Calculated properties

At the BEEF-vdW level, a neutral O interstitial in KTe3O6F (R-3) (vs. pure elements, 44 atoms/cell) (remark: doubtful: it includes the strain energy of another functional's geometry) shows a formation energy of 0.58 eV.
According to HISS, the (100) surface of D022 MoNi3 (slab thickness = 5.3 Å) has a theoretical band gap of 0.00 eV.
According to r2SCAN, a Ni substitutional on Au (site 1 of 3) in Au5Cu3 intermetallic (Cmmm) (substituted fraction x = 1/20) has a substitution energy of 0.21 eV.
According to HSE06+D3, a two-dimensional crystal of tin zinc oxide (Sn3ZnO4) (Amm2) (thickness 1 layer) (remark: doubtful) has an electron affinity of 1.96 eV.
According to PBEsol, a neutral H interstitial in Ti6Ga2C (P-62m) (27-atom cell, from the pure elements) has a formation energy of -0.81 eV.
According to r2SCAN, a neutral missing In atom in SrY3In4 intermetallic (P4/mmm) (32 atoms/cell) has a mean outward shift of the defect site's first shell of neighbours of -0.059 Å and a largest shift of a host atom of 0.113 Å.
According to BEEF-vdW, vanadium molybdenum carbide (VMoC) (P3m1) (remark: doubtful: it includes the strain energy of another functional's geometry) has a formation energy of -0.33 eV per atom.
According to HSE06, a neutral missing Co atom in a sheet of cobalt(III) chloride (CoCl3) (Cl-rich environment, 32 atoms per supercell) (remark: doubtful: the cell isn't fully relaxed) has a formation energy of 4.16 eV.
According to HSE06, neutral La on the Cu site in La4CuZn intermetallic (P4/mmm) (vs. pure elements, 24 atoms/cell) (remark: doubtful: it includes the strain energy of another functional's geometry) has a formation energy of 1.09 eV.
At the r2SCAN-L level, a Cd substitutional on Ag in scandium silver selenide (ScAgSe2) (P-3m1) (substituted fraction x = 1/9) shows a theoretical widest gap near the Fermi level of 0.862 eV and a theoretical gap between filled and empty levels of 0.000 eV.
At the PBEsol level, strontium scandium silver selenide (SrScAgSe3) (Cmcm) shows an onset of strong absorption (10 per μm) of 1.953 eV, a reflectance at 589 nm of 37.23 %, a refractive index at 589 nm of 3.916, an extinction coefficient at 589 nm of 0.887, a refractive index at 193 nm of 1.977 and an extinction coefficient at 193 nm of 1.905.
According to r2SCAN, an As substitutional on O (3-fold site) in scandium indium aluminum oxide (ScIn2AlO6) (C2/m) (substituted fraction x = 1/24) has a net spin moment of the cell of 1 μB and a largest spin moment on one atom of 0.333 μB.
At the HISS level, the (110) surface of scandium hafnium nitride (Sc2Hf2N3) (C2/m) (slab thickness = 9.1 Å) shows a work function of 3.52 eV.
At the TASK level, the (110) surface of Pt3Ag2 intermetallic (I4/mmm) (slab thickness = 3.9 Å) shows a theoretical band gap of 0.00 eV.
According to r2SCAN, Sc5IrPt4 intermetallic (P4/mmm) has a volume of 17.5 Å³ per atom.
At the r2SCAN+SOC level, SrSc2In3 intermetallic (P4/mmm) shows a density of states within about 0.4 eV of the Fermi level of 0.652 states/eV per atom.
At the r2SCAN level, Ta4RuRh3Ga2Al2 (Imm2) shows a formation energy of -0.56 eV per atom.
At the PBEsol level, a N substitutional on O (site 8 of 8) in hafnium niobium titanium oxide (HfNbTi2O8) (Pmm2) (substituted fraction x = 1/16) shows a density of states within about 0.4 eV of the Fermi level of 0.225 states/eV per atom.
At the HSE12 level, the (100) surface of CaZnGa3 intermetallic (I-4m2) (slab thickness = 6.2 Å) shows a theoretical band gap of 0.00 eV.
At the HSE06 level, the (101) surface of Ta4GeSi (P4/mcc) (slab thickness = 5.9 Å) shows a work function of 3.92 eV.
According to r2SCAN+D3(BJ), a neutral missing Ca atom in calcium carbonate (CaCO3) (P-1) (30 atoms/cell) has a net spin moment of the cell of 2 μB and a largest spin moment on one atom of 0.246 μB.
At the HSEsol level, a slab cut parallel to the (010) plane of barium copper oxide (Ba3Cu2O5) (thickness: approx. 8 Å, indexing: ordered cell, substitution: Sr for outermost Ba) shows an electron affinity of 2.97 eV.
According to HSE06, a vanadium substitutional on Nb (8-fold site) in Nb4Mo3Cr intermetallic (P4/mmm) (substituted fraction x = 1/16) has a density of states within about 0.4 eV of the Fermi level of 0.646 states/eV per atom.
At the r2SCAN+rVV10 level, a neutral Fe vacancy (next to 6 Co and 6 Ni) in Fe2Co2PtNi3 (Pmm2) (32-atom cell) shows a density of states within about 0.4 eV of the Fermi level of 0.628 states/eV per atom, a spin polarisation near the Fermi level of -58.57 %, a net spin moment of the cell of 46.46 μB and a largest spin moment on one atom of 3.263 μB.
According to MACE-MPA-0 (machine-learned potential), TiCrIrZn intermetallic (F-43m) has a longitudinal speed of sound in a polycrystal of 5.456 km/s, a transverse speed of sound in a polycrystal of 2.794 km/s and an elastic Debye temperature of 384.7 K.
According to LDA, a two-dimensional crystal of iridium tin selenide (IrSnSe4) (C2/m) (4L) has a work function of 5.83 eV.
According to PBEsol, an O substitutional on N (3-fold site) in a sheet of ditungsten trinitride (W2N3) (substituted fraction x = 1/21) has a substitution energy of -3.03 eV.
According to r2SCAN, the (11-20) surface of Cd4HgS2Se3 (R3m) (slab thickness = 6.4 Å) has a surface energy of 0.38 J/m².
At the rev-vdW-DF2 level, an Al substitutional on Sn in L12 Pt3Sn (Pm-3m) (substituted fraction x = 1/8) shows a density of states within about 0.4 eV of the Fermi level of 0.394 states/eV per atom.
According to HSE06, the (311) surface of fluorite calcium fluoride (slab thickness = 11.4 Å) has a mean distance to the nearest neighbour of 2.242 Å, a distance between the film's outermost nuclei of 10.58 Å and a shortest distance between two atoms of 2.106 Å.
According to r2SCAN, lanthanum cobalt platinum germanide (La2CoPtGe4) (Amm2) has a formation energy of -0.84 eV per atom.
At the r2SCAN+D3(BJ) level, a Cl substitutional on Se in NbSn4S8Se2 (P-3m1) (substituted fraction x = 1/6) shows a lattice constant a of 3.648 Å, a lattice constant c of 29.87 Å, a mean distance from the doped site to its 3 nearest neighbours of 2.740 Å and a change in volume per atom of 0.200 %.